Calculated properties

HfI4 on a clean silicon (100) surface, p(2×2) reconstruction with asymmetric (buckled) dimers, adsorbed without dissociation, 0.85/nm² / ωB97M-V//r2SCAN+rVV10 (remark: the same calculation in r2SCAN+rVV10 missed its lab check) / energy of adsorption, negative when adsorption is favorable -2.43 eV
CO2 on trimethylsilylated α-cristobalite SiO2(101) (2.4 OSiMe3 and 2.4 OH per nm²), adsorbed without dissociation, 0.61/nm² / HSE06-D3//r2SCAN+rVV10 (remark: not checked against measurements; one of several forms of this termination; at best metastable, as a reacted form is lower in r2SCAN+rVV10) / energy of adsorption, negative when adsorption is favorable -0.35 eV